First-principles data

Calculations on the Cl_C defect in cubic C (Fd-3m) (charge +2, spin 1/2, about C3v symmetry, nucleus: C with 4 C at 1.52 to 1.54 Å, 3.67 Å from the atom with the most spin, mean of 3 alike) with HSE06 yield an isotropic ¹³C hyperfine coupling a of 10.9 MHz, an axial ¹³C hyperfine coupling b (A∥ = a + 2b) of 1.34 MHz, a net spin on the atom (in its Voronoi cell) of 0.010 electrons, a net s spin on the atom (in its PAW sphere) of 0.002 electrons and a net p spin on the atom (in its PAW sphere) of 0.005 electrons. With HSE06, we obtain for the P_Si–V_Si pair in 4H-SiC (4H polytype, charge 0, spin 3/2, on the hexagonal site of Si and the quasi-cubic site of Si, about Cs symmetry, nucleus: C with 3 Si at 1.83 to 1.84 Å, with the most spin) an isotropic ¹³C hyperfine coupling a of 41.1 MHz, an axial ¹³C hyperfine coupling b (A∥ = a + 2b) of 19.7 MHz, a net spin on the atom (in its Voronoi cell) of 0.693 electrons, a net s spin on the atom (in its PAW sphere) of 0.029 electrons and a net p spin on the atom (in its PAW sphere) of 0.339 electrons.